Computed values

At the a collision-limit estimate on ωB97M-V//PBE0-D3(BJ) level, the gas-phase reaction Hf(SiMe3)(NMe2)3 → Hf(NMe2)3 + SiMe3 (remark: not checked against measurements) shows a log10 of an upper bound on the high-pressure rate constant in s⁻¹ at 200 °C of -12.6, a log10 of an upper bound on the high-pressure rate constant in s⁻¹ at 300 °C of -7.0 and a log10 of an upper bound on the high-pressure rate constant in s⁻¹ at 400 °C of -3.0. According to a collision-limit estimate on r²SCAN-D4//PBE0-D3(BJ), the gas-phase reaction Li(nacnac) → Li + nacnac (nacnac: N,N'-dimethyl-2,4-pentanediiminato) (remark: not checked against measurements) has a log10 of an upper bound on the high-pressure rate constant in s⁻¹ at 200 °C of -23.7, a log10 of an upper bound on the high-pressure rate constant in s⁻¹ at 300 °C of -16.5 and a log10 of an upper bound on the high-pressure rate constant in s⁻¹ at 400 °C of -11.5.